Calculated properties

At the r2SCAN+rVV10 level, antipolar Pbca ZrO2 co-doped with 3.12% V on the cation sublattice and 1.56% N on the anion sublattice (stress-free, Zr31VO63N SQS supercell, one configuration) shows a crystal volume per cation-sublattice site of 33.47 Å³.

According to HSE, a •N≡Ga3 dangling bond with an added Cl, near the interface of Si3N4 on polar-face Al0.25Ga0.75N (1.0 Å into the Al0.25Ga0.75N from its (000-1) nitrogen-face interface with Si3N4 (interface 2)) (remark: one site in one model; the passivant also bonds to other atoms) has a total spin magnetisation in charge state +2 of 0.00 Bohr magnetons, a shortest bond length of the Cl atom, to N, charge state +2 of 1.651 angstrom and a q_IAO(Cl), charge state +2 of 0.89 e.

At the rev-vdW-DF2 level, the reaction Al(C2H5)2(acac)* → Al(C2H5)(acac)* + C2H5* on Al/Cu-terminated θ-CuAl2(101) (acac: acetylacetonate) (remark: this method puts whole depositions too far uphill) shows a reaction energy with each species adsorbed separately of -0.53 eV.

At the B3LYP-D4/C-PCM level, the second intermediate in the aqueous cleavage of the Si-O bond of Si(OH)3-OB(OH)3⁻ (a cluster model of borosilicate glass) by H3PO4 with H3O⁺ (3 further explicit waters, etchant at 1 mol/L, its parts already together, associative path; at this point: adduct) shows a Si–O distance to the leaving group of 1.974 angstrom.

According to HSE, Pt on Si's site next to S on Si's site in diamond cubic Si (space group Fd-3m) (charge 0, spin 1, about C3v symmetry, nucleus: Si with 4 Si at 2.36 Å, 3.8 Å from the atom with the most spin, mean of 6 alike) (remark: the ground state is unsure; sensitive to the k-mesh; rough, as it's sensitive to the k-mesh; the isotropic part lacks core polarization) has a ²⁹Si HFC Axx (principal value of smallest magnitude) of -18.4 MHz, an intermediate-magnitude principal value of the ²⁹Si hyperfine tensor of -19.4 MHz and a largest-magnitude principal value of the ²⁹Si hyperfine tensor of -24.7 MHz.

At the PBEsol on rescaled r2SCAN geometries level, B at a vacancy trap on the V sublattice of cubic vanadium monocarbide (VC) (space group Fm-3m) (B in 4-fold C coordination, displaced host C, vacancy-formation cost included, B referenced to its α-rhombohedral phase, removed V to elemental V) (remark: not checked against measurements; run without spin, though r2SCAN would give the crystal moments) shows a solution energy E_sol excluding zero-point energy of 3.36 eV.

At the LAK on r2SCAN geometries level, an O atom (bonded to 1 In and 3 Zn; 3.23 Å from the defect) at an O vacancy with one H 4.0 Å away (charge -1; as H on metal; the missing O was bonded to 2 In and 2 Zn; the metals nearest to the vacant site are In at 1.3 Å, In at 1.7 Å, In at 2.8 Å, Zn at 3.8 Å and Ga at 3.8 Å) in amorphous In-Ga-Zn oxide (In:Ga:Zn = 3:1:2) (remark: such values missed their lab check; a learned potential made the glass; metals trap two of the electrons, and in HSE06 such forms are almost never as stable as charge +1) shows a ¹⁷O QCC (C_Q) of -2.46 MHz.

At the r2SCAN + one-dimensional multiphonon theory with HSE06 coupling level, a nitrogen interstitial defect (N_i) in HZO (HfZrO4) (space group Pc) (total magnetic moment 1 μB for q = +2 and 0 μB for q = +1, metastable configuration at q = +1) (remark: the host also self-traps holes; from an extrapolated curve; such values missed their lab check badly, and real capture can be far faster) shows a σp (direct multiphonon, 300 K, q = +1) of 8.3e-17 cm².

At the ωB97X-D3(BJ) level, the gas-phase abstraction Cu(P(CH3)3)(acac) + Cl → Cu(P(CH2)(CH3)2)(acac) + HCl (acac: acetylacetonate) shows a distance between the C and H atoms of the reacting bond in the first reactant of 1.10 angstrom, a MBO(C–H) for the reacting bond in the first reactant of 0.94, an atomic charge of Cu in the first reactant from Hirshfeld population analysis of 0.29 e and a C Hirshfeld charge (reaction site, first reactant) of -0.17 e.

According to r²SCAN, an In atom (neighbours O at 2.08, 2.10, 2.12 and 2.14 Å; nearest metal Ga at 2.99 Å; 1.84 Å from the defect) at an O vacancy with one H 3.4 Å away (charge 0; as H on metal; the missing O was bonded to 3 In and 1 Zn; the metals nearest to the vacant site are Ga at 1.7 Å, In at 1.8 Å, In at 2.3 Å, Zn at 2.9 Å and In at 3.6 Å) in amorphous oxide with a metal composition of In:Ga:Zn = 2:1:1 (remark: a learned potential made the glass; this form is never the stable one in HSE06) has a s contribution to the local spin moment in the PAW sphere of 0.018 electrons, an α minus β p-electron population in the atom's PAW sphere of 0.018 electrons and a d-orbital spin population in the atom's PAW sphere of 0.010 electrons.

At the r2SCAN with semicore states level, an O atom (bonded to 4 In at 2.10 to 2.29 Å) in amorphous In-Ga-O with In:Ga = 1:2 (quenched sample no. 5, free of defects) (remark: such values missed their lab check; a learned potential made the glass) shows a ¹⁷O QCC (C_Q) of -3.09 MHz.

According to r²SCAN, an O atom (bonded to 2 In and 1 Ga; 3.78 Å from the defect) at an O vacancy holding two H (charge +2; as one H on metal and a hydroxyl; the missing O was bonded to 4 In; nearest metals In at 2.2 Å, In at 2.2 Å, In at 2.2 Å, In at 2.7 Å and In at 3.8 Å) in amorphous In-Ga-O with In:Ga = 3:1 (remark: such values missed their lab check; a learned potential made the glass) has a ¹⁷O QCC (C_Q) of 5.39 MHz and an electric-field-gradient (EFG) asymmetry η of 0.61.

At the HISS + one-dimensional multiphonon theory with HSE06 coupling level, P on Si's site next to interstitial O in α-quartz SiO2 (space group P3221) (net spin 0 μB at charge +1 and 1 μB at charge 0, in a metastable form at charge 0) (remark: a lower electronic state was found; one vibration describes it poorly; from an extrapolated curve; such values missed their lab check badly, and real capture can be far faster) shows an electron-capture cross section of the +1 charge state at 300 K, direct multiphonon process of 1.9e-14 cm².

According to transition-state theory on r2SCAN+rVV10 with PBEsol's prefactor, one Cu adatom at the A step of Zr(0001), the step with a square microfacet (remark: this method missed its lab check on barriers; the slab's magnetism may be an artefact; only a scale, as the barrier is under 3 kT) has a rate constant k(25 °C) per path for terrace hops of 1.1e+11 s⁻¹, a rate constant k(100 °C) per path for terrace hops of 2e+11 s⁻¹, a rate constant k(250 °C) per path for terrace hops of 3.7e+11 s⁻¹ and a rate constant k(400 °C) per path for terrace hops of 5.3e+11 s⁻¹.

At the r²SCAN level, Hf on Mg's site in MgAl2O4 spinel (space group Fd-3m) shows a d_min(Hf–O), q = -1 of 1.97 angstrom and an off-centre displacement of the Hf atom at charge -1 of 0.20 angstrom.

At the PBEsol on r2SCAN geometries level, Pt interstitial in hydrogenated amorphous silicon nitride (a-SiN:H, 20 at.% H) (defect charge +3, EF at mid-gap, mean over cells (lowest-energy site in each)) (remark: not checked against measurements; the glass is a bond-switching model; charge or spin leaves the guest in some cells; the guest binds to a flaw of the glass in some cells) shows a solution energy relative to bulk Pt of 5.78 eV and a solution energy relative to a free platinum atom of -0.64 eV.

At the r2SCAN+rVV10 with HSE06 band edges level, Pt on In's site in In3AlAs4 (space group P-43m) (an ordered alloy) (remark: spin-orbit coupling matters here, and is left out; less sure for a partly filled d or f shell) shows a (0/+1) CTL above the VBM of 0.28 eV, a (0/+1) CTL below the CBM of 0.75 eV, a (−1/0) CTL above the VBM of 0.70 eV and a (−1/0) CTL below the CBM of 0.34 eV.

According to r2SCAN with a full core hole, an O atom (neighbours Ga at 1.81 Å (which has 4 O), Ga at 2.03 Å (6 O), Ga at 2.05 Å (5 O), Ga at 2.19 Å (5 O); 2.34 Å from the defect) at an O vacancy (charge +2; the missing O was bonded to 3 Ga; nearest metals Ga at 2.1 Å, Ga at 2.5 Å, Ga at 2.8 Å, Ga at 3.1 Å and Ga at 3.2 Å) in amorphous In-Ga-O with In:Ga = 1:5 (broadening width 1 eV, energies corrected to reproduce the experimental peak in ZnO) (remark: such values missed their lab check; a learned potential made the glass) has a X-ray absorption onset E_onset at the O K edge (0.25 Mb criterion) of 532.62 eV, a spectral centroid Ec of the oxygen K-edge absorption in the range 528 to 548 eV of 538.85 eV, a X-ray absorption peak energy Ep (O K edge, 1st of 2 peaks) of 534.7 eV and an energy of the 2nd of 2 maxima in the oxygen K-edge X-ray absorption spectrum of 539.7 eV.

According to LAK on r2SCAN geometries, Te-doped GaAlAs2 (P-4m2, 1.4×10²¹ cm⁻³, 6.25% of As sites substituted) (neutral dopants arranged periodically in an ordered alloy, fixed undoped r2SCAN cell, without spin-orbit interaction) (remark: not checked against measurements) has an electron–dopant scattering potential (rms matrix element × cell volume) for states 1.11 Å⁻¹ apart and 0.00 eV from the band edge of 14 eV Å³.

At the HSE level, In on Hf's site next to Zr on Hf's site in monoclinic HfO2 (space group P21/c) (charge 0, spin 1/2, about C1 symmetry, nucleus: O with 3 Hf at 2.16 to 2.25 Å and 1 In at 2.21 Å, 2.62 Å from the atom with the most spin) shows a ¹⁷O HFC principal value Aii (lowest in magnitude) of 2.36 MHz, a ¹⁷O principal hyperfine coupling constant (middle by magnitude) of 2.74 MHz, a ¹⁷O principal hyperfine coupling constant (largest in magnitude) of -9.33 MHz and a core-polarization contribution to the ¹⁷O isotropic hyperfine coupling constant of 3.20 MHz.

According to r2SCAN+rVV10, layered h-Al0.75Sc0.25N (constrained flat) doped with 2.08 cat.% Be and with O on 2.08% of the anion sites (stress-free, Al35Sc12BeN47O SQS supercell, one configuration) has a crystal volume per cation-sublattice site of 21.13 Å³ and a c/a ratio of 1.256.

According to HSE, vanadium substituting for zirconium in monoclinic zirconium dioxide (space group P2_1/c) (charge -2, spin 3/2, about C1 symmetry, nucleus: O with 3 Zr at 2.08 to 2.15 Å, 2.71 Å from the atom with the most spin) has a Fermi contact hyperfine coupling a_iso of ¹⁷O of -6.86 MHz, a ¹⁷O dipolar hyperfine coupling T (A∥ = a_iso + 2T) of -1.01 MHz, a ¹⁷O nuclear quadrupole coupling e²Qq/h of 1.86 MHz, an EFG asymmetry (Vxx − Vyy)/Vzz of 0.39, a Voronoi atomic spin population ρ of 0.027 electrons and an atomic s spin population ρs (PAW sphere) of 0.002 electrons.

At the TASK on r2SCAN+rVV10 geometries level, a shorted capacitor of wurtzite Al0.67Sc0.33N (0001) on Pt(111) and under Nb-ended NbN(111) (8 cation planes thick, ordered alloy with zigzag chains of the rarer cation, fcc Pt and rock-salt NbN strained to fit the film, abrupt single-domain model, polarized away from the top interface) (remark: not checked against measurements; the top electrode is strained by up to 5.0%) shows an E⊥ in the film (normal to the film plane, negative if opposing P) of 6.9 MV/cm.

According to PBEsol ΔSCF on HSE06 geometries, a Hf atom (bonded to 5 O at 1.98 to 2.11 Å; 3.2 Å from the defect's centre; 1.0 Å into the amorphous HfO2 from the interface) at an O vacancy with added 2 H (charge +2; 1.4 Å into the amorphous InGaZn4O7 from the interface) in a stack of a-HfO2-coated a-InGaZn4O7 (remark: atoms' shifts narrowly missed their lab check; one small model of the interface; includes a wider rearrangement of the stack; atoms move off their sites; the frozen core made Hf's shifts 21% too large in test molecules) has a Hf 4f CLS vs. the same atom with the defect absent of 0.03 eV, an initial-state Hf 4f binding energy shift relative to the same atom in the defect-free structure of -0.01 eV and a final-state contribution to the Hf 4f core-level shift relative to the same atom without the defect of 0.04 eV.

At the RPBE on r2SCAN geometries level, Sc dissolved in cubic purple gold (AuAl2) (space group Fm-3m) (chemical potentials bounded by the elemental phases or spontaneous vacancy formation, competing compounds not considered) (remark: the same calculation in r2SCAN missed its lab check) shows an equilibrium activation energy for diffusion by the Al vacancy mechanism, relative to its most stable site (Au-rich limit) of 1.63 eV and a Q (V_Al mechanism, equilibrium, Al-rich, from the most stable site) of 2.26 eV.

According to a mean-field microkinetic model on RPBE//rev-vdW-DF2 (worse than guessing on published processes), the thermal Ir ALD recipe on Ir(211) with Ir(HFAC)(CO)2 dosed first and N2H4 second (doses: 10 Pa for 2 s then 100 Pa for 10 s, with 5 s purges, hfac: hexafluoroacetylacetonate) (remark: this model missed its lab check; every site acts as a step edge in the model; the precursor already loosens a ligand as it lands; the model has no sink for the precursor's carbon, so any that stays limits growth; no growth of Ir, with solid C favoured; that may be false, as this functional puts deposition too far uphill) has a net Ir deposition per ALD cycle at 100 °C of 0.00 atoms/nm².

According to HSE06 ΔSCF on r2SCAN+rVV10 geometries, an O atom (bonded to O, and to P of the surface) of intact adsorbed O2 on bare InP(110) (coverage 0.68 per nm²) (remark: its lab check passed, but had no case like this; a bond of the surface opens; less sure, as electrons probably drifted into a level that the hole pulls down) has an O 1s core-level binding energy (CLBE, from the surface's pre-adsorption vacuum level, aligned to one measured peak) of 537.11 eV.

According to r2SCAN+rVV10, a single Cu adatom at a B-type step on Cu(111) with 50% Sb in the edge row, at every other site (remark: this method missed its lab check on barriers; the adatom is metastable, as it's lower once it enters or rearranges the surface; it may sink or react before it hops; the added element's arrangement is assumed) has a step-descent barrier by hopping, from the upper step edge of 1.014 eV and an Ehrlich–Schwöbel barrier via hopping (saddle-point energy at the step minus that on the terrace) of 0.920 eV.

According to RPBE, diffusion of the interstitial B along the Σ5 (310)[001] symmetric tilt grain boundary in fluorite NiSi2 (remark: not checked against measurements; a path might leave an antisite behind; some host atoms leave their sites in the lowest form) has a lowest-direction migration energy relative to bulk of 1.44 eV and a migration barrier in the easiest direction minus the bulk's, plus the segregation energy of -1.35 eV.

According to HSE, Zn on C's site in C (space group Fd-3m) (charge +1, spin 3/2, about Td symmetry, nucleus: C with 4 C at 1.53 to 1.54 Å, 2.33 Å from the atom with the most spin, mean of 12 alike) has a principal ¹³C hyperfine coupling constant of smallest magnitude of 6.05 MHz, an A(¹³C) principal value (second largest in magnitude) of 6.15 MHz, an A(¹³C) principal value (largest in magnitude) of 11.9 MHz and a core-polarization contribution to the ¹³C isotropic hyperfine coupling constant of -1.87 MHz.

At the r²SCAN level, Ca on La's site next to interstitial H in rhombohedral LaAlO3 (space group R-3c) (charge 0) shows an O Bader charge averaged over 2 atoms located 3.5 Å from the center of the defect of -1.56 e, a Bader partial charge q on one oxygen atom lying 3.7 Å from the defect center of -1.56 e and a Bader partial charge q on one oxygen atom lying 4.1 Å from the defect center of -1.57 e.

According to rev-vdW-DF2, an ordered monolayer of the phosphonic acid C11H23O3P (R-PO(OH)2 → RPO3H* + ½ H2, R = undec-10-enyl) on bare Al(111) (4.84 molecules per nm², 1 per cell) has a tail gauche bond count of 0 per cell, a mean number of adsorbate–substrate bonds of 2 per molecule and a mean O_ads–Al_surf bond length of 1.96 angstrom.